DFT results

formula  space group  case  method  remark  magnetization M [μB/atom]  experiment
VTiN2  P-3m1  -  GGA-PBEsol  doubtful  0.07  -
GdO6V2Y  P4/mmm  at the lattice parameters of LaGdV2O6  HSE  doubtful  1.10  -
MnO6OsSr2  P4/mmm  -  GGA-PBE  -  0.27  -
Co4GeMn2Sb  R-3m  -  rVV10  -  1.38  -
MnAuAl4  I422  +1.5% uniaxial strain along [001]  WC  -  0.34  -
Co2CuMo  P4/mmm  at the lattice parameters of TaCuCo2  GGA-PBE  -  0.00  -
AlMn  Pm-3m  +4.5% [110]/[001] shear strain  r²SCAN  -  1.64  -
MnNd2O4  I4/mmm  at the lattice parameters of Nd2CuO4  LDA+U  doubtful: the cells may be in different spin or electronic states, so their differences needn't come from the stated change  1.43  -
MnO8Pb3V  R3m  -  SCAN  -  0.15  -
Cr5Li4O16Ti3  Cm  -  r²SCAN  -  0.50  -
La4Mn3RuSi4  Pmm2  -  PW91  -  0.47  -
CdMnTe2  Pmmm  +1.2% [010]/[100] shear strain  revTPSS  -  0.00  -
ordered VS1.5Se0.5  -  two-dimensional crystal  GGA-PBEsol  -  0.11  -
CoIr2  P-3m1  -  GGA-PBE  -  0.52  -
perovskite GdO3Sc  -  -3% [100] uniaxial strain  GGA-PBE  -  1.40  -
CoAg  P4mm  -  SCAN  -  0.93  -
ZrVN2  P4/mmm  +2.25% uniaxial strain along [110], other dimensions held  GGA-PBE  -  0.31  -
fcc Co  -  -  r²SCAN  -  1.86  saturation moment per atom 1.7 μB (close-packed cubic)
Co2MnPd  P21/m  -  GGA-PBEsol  -  0.57  -
PtS2Se2V  P-3m1  -  WC  -  0.21  -
CoF2  P42/mnm  on the lattice of MnF2  HSE  -  0.00  -
LaNaO6Ru2  I-42m  ε_biax = +1.6% in the (001) plane  optB88-vdW  -  0.30  -
MnP-type FeP  Pnma  -  rev-vdW-DF2  -  0.00  -
GdGe2V2  I4/mmm  -  r²SCAN  -  1.39  -